{"formula": "Si", "sg": "Fd-3m, no. 227", "case": "Pt on an interstitial site at the 90° Lomer dislocation, Burgers vector 1/2⟨110⟩, line along ⟨110⟩, glide plane (001), core structure: 5/7 ring, one defect per 15.4 Å of line", "xc": "r2SCAN", "remark": "this method missed its lab check; the crystal between the cell's cores is strongly sheared", "defect–dislocation binding energy at EF = EV + 0.21 eV, positive for attraction [eV]": 1.49, "defect–dislocation binding energy at EF = EV + 0.54 eV, positive for attraction [eV]": 1.49}
{"formula": "SiC", "sg": "P63mc", "case": "C on Si's site at the Si core of the basal 30° Shockley partial, 4H polytype, Burgers vector 1/3⟨1-100⟩, line along ⟨11-20⟩, glide plane (0001), core structure: glide set, with its core atoms paired along the line, one defect per 12.3 Å of line", "xc": "dielectric-dependent r2SCAN hybrid on r2SCAN geometries", "remark": "the same calculation in r2SCAN missed its lab check in Si", "defect–dislocation interaction energy at defect charge q = 0, with attraction counted as positive [eV]": 1.69}